Crystal; Symmetry; Method; ρ_calc [g/cm^3]; Energy relative to the most stable decomposition products [meV per atom]; Cohesive energy (E_coh) [eV/atom]; DOS(EF) [per eV per atom]
Li4MgSi2; R3m; r2SCAN; 1.67; 87; 2.67; 0.23